Task: estimate the harmonic transition-state theory on RPBE//rev-vdW-DF2 result for the elementary step *BN → *B + *N on Mo(110).
Answer: lg(k$_{fwd}$/s⁻¹) at 200 °C -0.3, lg(k$_{fwd}$/s⁻¹) at 300 °C 2.0, lg(k$_{fwd}$/s⁻¹) at 400 °C 3.7 and log₁₀(k_−1/s⁻¹), reverse step, per site with θ = 1 for each reacting adsorbate, T = 300 °C 5.0

Q: What does harmonic transition-state theory on RPBE//rev-vdW-DF2 give for the dissociation of adsorbed RhF$_5$ into adsorbed RhF$_4$ and F on Rh(111)?
A: The lg(k$_{fwd}$/s⁻¹) at 200 °C is 9.0, the lg(k$_{fwd}$/s⁻¹) at 300 °C is 9.8, the lg(k$_{fwd}$/s⁻¹) at 400 °C is 10.4 and the log₁₀(k_−1/s⁻¹), reverse step, per site with θ = 1 for each reacting adsorbate, T = 300 °C is 4.4.

Task: estimate the harmonic transition-state theory on optB88-vdW//rev-vdW-DF2 result for MoO$_2$Cl$_2$(a) → MoO$_2$Cl(a) + Cl(a) on the Si-terminated (112) face of the tetragonal polymorph of MoSi$_2$ (remark: the same calculation in rev-vdW-DF2 missed its lab check on barriers).
Answer: lg(k$_{fwd}$/s⁻¹) at 200 °C 10.5, lg(k$_{fwd}$/s⁻¹) at 300 °C 10.9, lg(k$_{fwd}$/s⁻¹) at 400 °C 11.2 and common logarithm of the reaction probability per molecule striking the surface from the gas at 300 °C 0.0

Q: What does harmonic transition-state theory on rev-vdW-DF2 give for the dissociation of SiH$_3$OC(CF$_3$)(CHC(CF$_3$)(O))* into hfac* and SiH$_3$* on the Ir(211) surface (hfac: hexafluoroacetylacetonate) (remark: this method missed its lab check on barriers; it probably has a faster way to split; only an estimate, as no saddle converged; a reactant or product has no intact minimum; further bonds break past the saddle)?
A: The lg(k$_{fwd}$/s⁻¹) at 200 °C is 10.5, the lg(k$_{fwd}$/s⁻¹) at 300 °C is 10.9, the lg(k$_{fwd}$/s⁻¹) at 400 °C is 11.2 and the common logarithm of the reaction probability per molecule striking the surface from the gas at 300 °C is 0.0.